Simulation summary

According to DFT-PBEsol, a neutral strontium-site vacancy in strontium hafnium oxide (SrHfO$_3$) (R-3c, #167) (supercell size: 30 atoms, reference: pure elements) (remark: doubtful: the cell's symmetry or starting geometry may have kept it from a lower structure) has a ΔE$_f$ of 9.10 eV.

According to PET-OMat-S (machine-learned potential), a neutral Se vacancy (site 1 of 3) in Hf2Ta2S5Se3 (P3m1) (36-atom cell, from the pure elements) (remark: doubtful: it includes the strain energy of another functional's geometry) has a ΔE$_f$ of 2.61 eV.

According to DFT-PBEsol, a neutral germanium antisite on the arsenic site in Cs$_2$GeAs$_2$ (Ibam, #72) (supercell size: 30 atoms, reference: pure elements) has a ΔE$_f$ of 1.15 eV.

According to DFT (LDA), a neutral titanium-site vacancy in TiVO$_4$ (Pmc2$_1$, #26) (supercell size: 24 atoms, reference: pure elements) (remark: doubtful: it includes the strain energy of another functional's geometry) has a ΔE$_f$ of 8.96 eV.

According to PET-OMAD-S+D3(BJ) (machine-learned potential), a neutral sulfur-site vacancy (site 2 of 4) in Sn$_3$PtS$_4$Se$_4$ (P1, #1) (supercell size: 24 atoms, reference: pure elements) has a ΔE$_f$ of 2.17 eV.

At the r²SCAN+rVV10 level, a neutral Cl vacancy (1-fold site) in MnCl4 (P2/c) (30-atom cell, Cl-rich) shows a ΔE$_f$ of 0.76 eV.

At the hybrid DFT (HSE06) level, a neutral selenium-site vacancy (next to 6 Pb) in MgPb$_5$S$_2$Se$_4$ (P-1, #2) (supercell size: 36 atoms, reference: pure elements) (remark: doubtful: it includes the strain energy of another functional's geometry) shows a ΔE$_f$ of 2.25 eV.

At the DFT-PBEsol level, a neutral gallium antisite on the yttrium site in YRh$_4$NiGa$_2$ (P4/mmm, #123) (supercell size: 32 atoms, reference: pure elements) shows a ΔE$_f$ of 0.60 eV.

According to hybrid DFT (HSE06), a neutral scandium-site vacancy (site 2 of 3) in Sc$_3$MoN$_4$ (P2/c, #13) (supercell size: 32 atoms, reference: pure elements) (remark: doubtful: it includes the strain energy of another functional's geometry) has a ΔE$_f$ of 5.50 eV.

According to DFT-PBEsol, a neutral Ge vacancy in Ti2Mn2Ir2AlGe (P-4m2) (32-atom cell, from the pure elements) has a ΔE$_f$ of 3.73 eV.

According to hybrid DFT (HSE06), neutral interstitial cadmium in Cd$_3$B$_2$O$_6$ (P-1, #2) (supercell size: 44 atoms, reference: pure elements) has a ΔE$_f$ of 3.08 eV.

According to optB86b-vdW, a neutral S-on-Se antisite (site 5 of 5) in CdZn5SSe5 (Cm) (36-atom cell, from the pure elements) (remark: doubtful: it includes the strain energy of another functional's geometry) has a ΔE$_f$ of -0.35 eV.